Calculated properties

compound	system	functional	result
β-Si3N4 (0001) surface with NH2 and NH densities of 6.0 and 6.0 nm⁻², respectively	reaction N-BCl2* + N2H4 → N-BCl(NHNH2)* + HCl (co-reactant's ligand exchange; following N-H* + BCl3 → N-BCl2* + HCl; the grafted B is bonded to one NH of the surface), 1.50 nm² surface cell	r²SCAN+rVV10	transition-state interatomic distance of the B–N bond made in the reaction 1.56 Å; transition-state interatomic distance of the N–H bond broken in the reaction 1.05 Å; transition-state interatomic distance of the B–Cl bond broken in the reaction 2.72 Å; lower bound on the imaginary frequency of the transition state 162 cm⁻¹
clean GaN(10-10) surface	reaction B(C2H5)3(g) → B(C2H5)2* + C2H5* (dissociative adsorption; B(C2H5)2 goes to the N atom and C2H5 to the Ga atom) at two top atoms that surface each other across a trough (bare Ga and bare N), 1.32 nm² surface cell	r²SCAN+rVV10	transition-state interatomic distance of the B–N bond made in the reaction 1.59 Å; transition-state interatomic distance of the C–Ga bond made in the reaction 2.19 Å; transition-state interatomic distance of the B–C bond broken in the reaction 2.00 Å; lower bound on the imaginary frequency of the transition state 355 cm⁻¹